DFT results

* cyclo[C(CHCH$_2$)CCCHCH]* + O* → cyclo[C(CHCH)CCCHCH]* + OH* on Ru(10-15): rev-vdW-DF2 d(C–H) at the transition state for the bond being cleaved 1.35 angstrom, H-O bond length in the transition state (forming bond) 1.32 angstrom, abs(ν$_{imag}$) at the TS, rigid slab 1468 1/cm, Q$_{ads}$^TS (Bader, net) -1.82 e, zero-point energy correction to the forward activation energy -0.19 eV